First-principles data

| Crystal | System | Functional | Remark | Result |
|---|---|---|---|---|
| low-density amorphous InGaZnO₄ (4.75 g/cm³) | O atom (bonded to 1 In and 2 Ga; to 1 In, 2 Ga and 1 Zn without the defect; 2.70 Å from the defect) at interstitial H (charge +1; as a hydroxyl; nearest metals Ga at 2.3 Å, Ga at 2.6 Å, In at 2.7 Å, Ga at 2.9 Å and Ga at 3.1 Å) | DFT-r2SCAN | not checked against measurements; a learned potential made the glass; includes a lasting rearrangement of the glass; without the cell's charged background, about 0.2 eV higher per unit of positive charge; with the core hole its sign may differ | initial-state contribution to the O 1s binding energy shift from the average over O atoms in the defect-free film 0.30 eV; O 1s binding energy shift without final-state effects, relative to the same atom in the absence of the defect 0.36 eV |
| amorphous In-Zn oxide (In:Zn = 5:1) | Zn atom (bonded to 4 O; 2.25 Å from the defect) at interstitial H (charge +1; as a hydroxyl; nearest metals Zn at 2.2 Å, In at 2.5 Å, In at 2.5 Å, Zn at 2.7 Å and In at 2.8 Å) | LAK on r2SCAN geometries | such values missed their lab check; a learned potential made the glass; the sign means little, as η is near 1 | zinc-67 quadrupolar coupling C_Q -20.2 MHz |
| (111) face of bare silver | ordered monolayer of the phosphonic acid C8H19O3P (R-PO(OH)2 → RPO3H* + ½ H2, R = octyl), 1-molecule cell, 4.63 molecules/nm² | optB88-vdW on rev-vdW-DF2 geometries | not checked against measurements | monolayer formation energy per molecule from the uncoated substrate and the vapor (negative values favorable) -2.06 eV |
| a free-standing (101) film of 8 cation layers cut from polar orthorhombic (Pca21) ZrO2 | polar axis c, with 1 × (O²⁻ added on the positive face and O²⁻ taken off on the negative face) per 37 Å² cell | r2SCAN+rVV10 | not checked against measurements; the k-mesh can miss a band edge | ionisation energy E_I on the P+ side 6.54 eV; ionization potential of the negatively polarized surface 5.32 eV; χ (P⁺ surface) 3.03 eV; χ (P⁻ surface) 1.82 eV; computed energy band gap (counting any surface states) 3.5 eV |
| F⁻-induced Si–O scission of SiF₃-OSi(NH₂)₃ (SiON cluster model) in water | with 3 extra explicit water molecules and 1 M etchant, via an associative route | ωB97M-V/SMD//B3LYP-D4 | this method missed its lab check | electronic complexation energy (reactant complex minus separated reactants) -37.4 kJ mol⁻¹; electronic energy of formation of the first intermediate (adduct) from the isolated reactants -104.8 kJ mol⁻¹; E_el(TS2, Si–O forming) − E_el(separated reactants) -84.9 kJ mol⁻¹; ΔE_elec of INT2 (adduct) vs. separated reactants -107.4 kJ mol⁻¹; electronic energy of TS3 (H transfer) relative to the separated reactants -96.0 kJ mol⁻¹; electronic energy ΔE of the third reaction intermediate (adduct) measured from the separated reactants -121.9 kJ mol⁻¹ |
| gas-phase EI fragmentation pathway WOBr₃ + e⁻ → WBr₃ + O⁺ + 2e⁻ | - | CCSD(T)//ωB97X-D3(BJ) | not checked against measurements; some of this molecule's thresholds have a large triples correction | thermochemical reaction threshold ΔE(0 K) 20.61 eV |
| polar dissociation of an isolated Si(CF₃)Cl₃ molecule to SiCl₃⁻ and CF₃⁺ by electron impact | - | B2GP-PLYP-D3(BJ)//ωB97X-D3(BJ) | not checked against measurements | thermochemical reaction threshold ΔE(0 K) 9.74 eV |
| perovskite-type CaTiO₃ in which lanthanum replaces 4 of the calcium atoms and aluminum replaces 4 of the titanium atoms in 8 formula units | P1, one SQS, σ_ij = 0, pseudocubic frame with a ≤ b ≤ c | DFT-PBEsol | the same calculation in r2SCAN+rVV10 missed its lab check; the perovskite cell's tilts and polarity may come from its cation order; the cell is polar, so this may be a frozen ferroelectric's response | polar soft-mode frequency ω_SM along a 172 1/cm; soft TO mode frequency for E ∥ b 140 1/cm; soft TO mode frequency for E ∥ c 135 1/cm; a-axis soft-mode contribution normalized to the a-axis ionic dielectric constant 0.18; relative contribution of the soft mode to the lattice dielectric constant along b 0.13; fractional soft-mode contribution to ε_ion along c 0.10 |
| MoCl(ads) on Mo(111) | - | rev-vdW-DF2 | this method missed its lab check | formation energy, ΔE_form, using solid Mo, HCl gas and H₂ gas as references -2.07 eV |
| gaseous VF | name: vanadium monofluoride | ωB97M-V//ωB97X-D3(BJ) | - | V 4s AO contribution to the excess-electron MO (optimized anion) 79 %; proportion of the added electron's orbital lying outside the occupied shells of the free atoms at the optimized anion geometry 16 %; root-mean-square radius of the excess electron's orbital at the optimized anion geometry 2.6 Å |
| gas-phase dissociation SnH3(NMe2) → SnH2(NMe2) + H | - | PBE0-D3(BJ)//ωB97X-D3(BJ) | not checked against measurements | bond dissociation energy (BDE) at 0 K 2.83 eV |
| α-quartz SiO₂ | carbon-sodium pair (C_Si–Naᵢ), charge +1, atom: O with 1 C at 1.42 Å, 1 Si at 1.67 Å and 1 Na at 2.25 Å, 1.4 Å from the defect | HSE06 ΔSCF on r2SCAN geometries | such values missed their lab check | O 1s BE shift vs. pristine crystal 1.51 eV |